At the rev-vdW-DF2 level, the reaction CH2C(O)CHC(CH2)O* → CH2C(O)CHC(CH)O* + H* on Ru(0001) precovered with 3.9 O per nm² (1.02 nm² cell) (remark: not checked against measurements) shows an energy of reaction with all species adsorbed separately of 1.05 eV.

At the r2SCAN+rVV10 level, a full inhibitor layer of benzotriazole (bound by benzotriazole + OH* → C6H4N3* + H2O) on non-crystalline SiO2 with 4.1 surface OH groups per square nanometer (1.45 nm² cell, 2.1 molecules per nm²) (remark: one patch of a glass that a learned potential made; the full layer is unfavourable at 200 °C and 100 Pa; the slab has a lower form) shows a largest opening diameter after removal of the most weakly bound molecule of 5.4 Å, a fraction of the surface shadowed by the molecules' van der Waals spheres of 0.64, a largest opening diameter of 4.7 Å and a mean molecular height above the surface, measured to the topmost atom of 3.6 Å.

At the DFT-HSE06 level, the P21/c monoclinic phase of ZrO2 with Be dopants at 9.38% of cation sites and charge-neutralizing O vacancies at 4.69% of sites (stress-free, one quasi-random Zr29Be3O61 cell) shows a direction-averaged clamped-strain static permittivity of 17.9, a smallest principal static relative permittivity, strain-clamped of 16.0, an intermediate principal value of the clamped static dielectric tensor of 18.6 and a maximum principal value of the clamped static dielectric tensor (constant strain) of 19.2.

At the DFT-HSE06 level, a C–vacancy defect pair (CSi–VSi) in 4H-SiC (4H polytype, charge -1, spin 3/2, on the hexagonal site of Si and the quasi-cubic site of Si, about Cs symmetry, nucleus: C with 1 C at 1.57 Å and 2 Si at 1.88 to 1.89 Å, with the most spin) shows a principal ¹³C hyperfine coupling constant of smallest magnitude of 19.2 MHz, a ¹³C hyperfine tensor eigenvalue with the second-largest absolute value of 20.2 MHz, an A(¹³C) principal value (largest in magnitude) of 84.4 MHz and a core spin-polarisation contribution to the ¹³C Fermi contact term of -25.1 MHz.

At the r2SCAN on r2SCAN+rVV10 geometries level, the 4-cation-layer unsupported (101) slab of anatase TiO2 (space group I41/amd) (2×1 cell, with 2 HF taken up on each face per 39 Å² cell) (remark: not checked against measurements; these methods wrongly put other TiO2 phases below rutile) shows an energy with respect to bulk rutile (P42/mnm) and gas-phase HF at 0 K of -179.9 meV per cation and a parent-crystal energy referenced to the bulk P42/mnm rutile phase of -42.5 meV per cation.

At the scalar-relativistic ωB97M-V level, a pair of neutral Ga and Xe atoms in vacuum (lowest electronic state found, classical scattering by the repulsive part of the potential, by centre-of-mass energy) (remark: not checked against measurements) shows a cross section for momentum transfer at an energy of 100 eV of 4.90 Å², a cross section for momentum transfer at an energy of 300 eV of 3.01 Å², a cross section for momentum transfer at an energy of 1000 eV of 1.67 Å² and a cross section for momentum transfer at an energy of 3000 eV of 0.873 Å².

At the rev-vdW-DF2 on r2SCAN+rVV10 geometries level, the reaction Si-O + H2O → Si-OH + H-O of one molecule with one Si-O bond in phosphosilicate glass with one P to eight Si (modelled as Si32P4O74) (at one 1.62 Å bond picked as typical, with the attacked Si bonded to 4 O, and the leaving O to 2 Si at an angle of 137° to the bond) (remark: barely checked against measurements; the glass is a bond-switching model; probably about 0.2 eV too low, to judge by coupled cluster on molecules; includes a lasting rearrangement of the glass) shows a transition state energy E_TS (referenced to the free gas and pristine glass) of 1.36 eV.

According to r2SCAN ΔSCF on r2SCAN+rVV10 geometries, a C atom (in C4F6, which has no bond to the surface; bonded to F and 2 C; one of 2 alike) of reacted octafluorocyclobutane (split into C4F6 (with no bond to the surface) and 2 × F (on Si)) on clean (100) surface of silicon with p(2×2) ordering of buckled dimers (coverage 0.85 per nm²) (remark: not checked against measurements; other products may be lower; less sure, as electrons probably drifted into a level that the hole pulls down) has a core-level C 1s binding-energy shift (relative to C bonded to 2 F and 2 C in gaseous C4F8) of -3.55 eV and a final-state (screening) part of the C 1s shift (relative to C bonded to 2 F and 2 C in gaseous C4F8) of -1.65 eV.